Computed values

* CH6Cl3PZn (P1): r2SCAN+rVV10 n(Zn 3d) per atom summed over filled states 10, Zn 3d-band center vs. VBM (occupied states) -5.00 eV, n(C 2p) per atom summed over filled states 3.6, C 2p-band center vs. VBM (occupied states) -4.40 eV, n(P 3p) per atom summed over filled states 2.9, n(H 1s) per atom summed over filled states 0.7